DFT results

According to r²SCAN, an O vacancy (charge +1; the missing O was bonded to 1 Ga and 3 Zn; nearest metals Ga at 1.6 Å, Zn at 2.0 Å, Zn at 2.7 Å, Zn at 2.8 Å and Ga at 3.6 Å) in amorphous InGaZnO4 (a-InGaZnO4) (remark: not checked against measurements; a learned potential made the glass; this form is never the stable one in HSE06) has a standard deviation of the whole ESR pattern from In, Ga and H hyperfine splittings of 77.7 mT, a standard deviation of the whole ESR pattern from In, Ga and H hyperfine splittings (without the nucleus that adds most) of 3.6 mT and a participation ratio of the spin (as a share of a cell of about 170 atoms) of 0.036.